8-MnP4 (C2/c): calculated and measured properties

Density: calculated: r2SCAN meta-GGA 4.11 g/cm³ | experiment: 4.082 g/cm³ (monoclinic 8-layer (8L), 298 K, X-ray density); 4.09 g/cm³ (monoclinic, eight-layer stacking variant, directly measured density)
Band gap: calculated: HSE06 hybrid DFT 1.65 eV; r2SCAN meta-GGA 0.72 eV | experiment: 0.28 eV (monoclinic 8-layer (8L), single crystal, thermal gap, twice the resistivity activation energy, resistivity vs temperature)